We ran r²SCAN on MgTi2O2(PO4)2 (Fdd2) and found that its mean Bader basin volume (Mg) is 5.2 Å³, its mean Bader basin volume (Ti) is 7.7 Å³, its mean Bader basin volume (P) is 2.8 Å³ and its mean Bader basin volume (O) is 15.1 Å³. We ran r²SCAN on Fe₃Rh₄Sn (P4/mmm) and found that its mean Bader basin volume (Fe) is 10.4 Å³, its mean Bader basin volume (Rh) is 16.6 Å³ and its mean Bader basin volume (Sn) is 14.8 Å³. We ran r²SCAN on CaZn₃F₈ (Cm) and found that its mean Bader basin volume (Ca) is 12.1 Å³, its mean Bader basin volume (Zn) is 8.9 Å³ and its mean Bader basin volume (F) is 14.4 Å³. When TiPd₃In (C2/c) is calculated with r²SCAN, the mean Bader basin volume (Ti) is 10.2 Å³, the mean Bader basin volume (Pd) is 17.8 Å³ and the mean Bader basin volume (In) is 15.8 Å³. When C₃₂H₂₀B₂F₂₀P₂ (P1̄) is calculated with r²SCAN+rVV10, the mean Bader basin volume (C) is 8.8 Å³, the mean Bader basin volume (H) is 6.1 Å³, the mean Bader basin volume (B) is 4.4 Å³, the mean Bader basin volume (P) is 13.2 Å³ and the mean Bader basin volume (F) is 15.0 Å³. We ran r²SCAN on Sr₃Ag₄Zn₂ (C2/m) and found that its mean Bader basin volume (Sr) is 20.8 Å³, its mean Bader basin volume (Ag) is 31.0 Å³ and its mean Bader basin volume (Zn) is 24.9 Å³. We ran r²SCAN on BaMg₉In₂ (I4₁/amd) and found that its mean Bader basin volume (Ba) is 32.3 Å³, its mean Bader basin volume (Mg) is 15.8 Å³ and its mean Bader basin volume (In) is 61.2 Å³. We ran r²SCAN+U on Cu3ZnF7 (R3m) and found that its mean Bader basin volume (Cu) is 11.5 Å³, its mean Bader basin volume (Zn) is 11.6 Å³ and its mean Bader basin volume (F) is 15.2 Å³. When CrCo₅ (Cm) is calculated with r²SCAN, the mean Bader basin volume (Cr) is 10.1 Å³ and the mean Bader basin volume (Co) is 11.1 Å³. When Y₈PSe₄S₃ (R3̄m) is calculated with r²SCAN, the mean Bader basin volume (Y) is 15.7 Å³, the mean Bader basin volume (P) is 29.9 Å³, the mean Bader basin volume (Se) is 31.8 Å³ and the mean Bader basin volume (S) is 27.3 Å³. We ran r²SCAN on SrMg₂Al₂ (I4/mmm) and found that its mean Bader basin volume (Sr) is 21.6 Å³, its mean Bader basin volume (Mg) is 9.7 Å³ and its mean Bader basin volume (Al) is 43.9 Å³. When NiRu₃Sb₁₂ (R3̄) is calculated with r²SCAN+rVV10, the mean Bader basin volume (Ni) is 14.5 Å³, the mean Bader basin volume (Ru) is 19.6 Å³ and the mean Bader basin volume (Sb) is 26.5 Å³. We ran r²SCAN on Mg₃HfCu₈ (P3m1) and found that its mean Bader basin volume (Mg) is 6.0 Å³, its mean Bader basin volume (Hf) is 15.9 Å³ and its mean Bader basin volume (Cu) is 16.9 Å³. When Np₂ZrS₆ (C2/m) is calculated with r²SCAN+rVV10, the mean Bader basin volume (Np) is 18.8 Å³, the mean Bader basin volume (Zr) is 12.8 Å³ and the mean Bader basin volume (S) is 27.3 Å³. When C₁₁H₁₄O₃ (P1) is calculated with r²SCAN+rVV10, the mean Bader basin volume (C) is 8.1 Å³, the mean Bader basin volume (H) is 6.5 Å³ and the mean Bader basin volume (O) is 15.1 Å³. We ran r²SCAN on KBa₂Ga₂F₁₁ (I4/mmm) and found that its mean Bader basin volume (K) is 22.7 Å³, its mean Bader basin volume (Ba) is 22.3 Å³, its mean Bader basin volume (Ga) is 6.4 Å³ and its mean Bader basin volume (F) is 15.1 Å³. We ran r²SCAN on Y2SiO5 (P21/c) and found that its mean Bader basin volume (Y) is 12.3 Å³, its mean Bader basin volume (Si) is 2.8 Å³ and its mean Bader basin volume (O) is 14.5 Å³. We ran r²SCAN+U on SrSnVF₆ (P3̄1c) and found that its mean Bader basin volume (Sr) is 17.7 Å³, its mean Bader basin volume (Sn) is 20.6 Å³, its mean Bader basin volume (V) is 10.7 Å³ and its mean Bader basin volume (F) is 15.8 Å³. When PbCr₅S₈ (C2/m) is calculated with r²SCAN, the mean Bader basin volume (Pb) is 30.9 Å³, the mean Bader basin volume (Cr) is 9.5 Å³ and the mean Bader basin volume (S) is 23.1 Å³. We ran r²SCAN on MgMnB4 (Cmmm) and found that its mean Bader basin volume (Mg) is 5.0 Å³, its mean Bader basin volume (Mn) is 9.2 Å³ and its mean Bader basin volume (B) is 9.5 Å³. We ran r²SCAN+U on ZnNi₂AsO₆ (P1) and found that its mean Bader basin volume (Zn) is 8.9 Å³, its mean Bader basin volume (Ni) is 8.1 Å³, its mean Bader basin volume (As) is 6.1 Å³ and its mean Bader basin volume (O) is 10.9 Å³. We ran r²SCAN on NaCl-type TbSe and found that its mean Bader basin volume (Tb) is 17.8 Å³ and its mean Bader basin volume (Se) is 30.1 Å³. We ran r²SCAN on BaCaCuSi₃ (Fmmm) and found that its mean Bader basin volume (Ba) is 25.7 Å³, its mean Bader basin volume (Ca) is 15.5 Å³, its mean Bader basin volume (Cu) is 20.5 Å³ and its mean Bader basin volume (Si) is 25.3 Å³. When CsKSiSe3 (C2/m) is calculated with r²SCAN+rVV10, the mean Bader basin volume (Cs) is 39.0 Å³, the mean Bader basin volume (K) is 22.9 Å³, the mean Bader basin volume (Si) is 8.7 Å³ and the mean Bader basin volume (Se) is 42.5 Å³.